First-principles data

At the HSE06-D3(BJ)//r2SCAN+rVV10 level, the etch step (*O)2GeF2 + HF(g) → (*O)GeF3 + *OH (HF breaking the Ge-O back bond; once the site has reacted with 1 HF; Ge in place of the reacting Si atom) on (101) surface of α-cristobalite SiO<sub>2</sub> with a single-silanol density of 4.9 nm⁻² (1.63 nm² cell) (remark: not checked against measurements) shows a reactant adsorption energy (negative if bound) of -0.61 eV and a reaction energy ΔE<sub>r</sub> (product relative to isolated reactants) of -0.21 eV.
At the HSE06 hybrid DFT level, a Si dangling bond (backed by three Si, a centre of the Pb family) with added H near the interface of Si<sub>2</sub>N<sub>2</sub>O on Si(001) (0.9 Å into the Si from interface 1) (remark: one site in one model) shows a net spin polarization N↑ − N↓ in charge state 0 of 0.00 μB.
According to r2SCAN-D4//ωB97X-D3(BJ), the abstraction reaction CoCl<sub>2</sub> + H → CoCl + HCl in the gas phase (remark: the same calculation in ωB97M-V missed its lab check on activation energies; the saddle lies below the separated products) has a Δ‡H at 298 K (triplet PES, referenced to separated reactants) of -141.0 kJ/mol.
According to r2SCAN meta-GGA, an In atom (bonded to 6 O; to 5 O without the defect; 3.74 Å from the defect) at interstitial H (charge -1; as H on metal; nearest metals Zn at 1.6 Å, In at 1.9 Å, Zn at 2.9 Å, In at 3.1 Å and Ga at 3.2 Å) in amorphous InGaZnO<sub>4</sub> cooled from the melt at 270 K/ps (remark: such values missed their lab check, which had only other elements; a learned potential made the glass; usually not the lowest form at this charge) has a ¹¹⁵In C_Q of -286 MHz and an EFG asymmetry parameter η of 0.44.